Simulation summary

compound  symmetry  theory  remark  result
ZrMoO$_{5}$  C2/c  r2SCAN  -  bulk modulus B$_{0}$ 37 GPa
CoRh$_{2}$  R-3m  r2SCAN  the magnetic order is undecided  net magnetization 0.00 μ_B/atom